Simulation summary

| formula | symmetry | case | method | energy relative to the unstrained structure [meV/atom] | uniaxial stress (tension positive) [GPa] |
|---|---|---|---|---|---|
| magnesium zinc oxide (MgZnO2) | C2/m | +2% [001] uniaxial strain | rigid-ion Morse (force field) | 3.015 | 5.141 |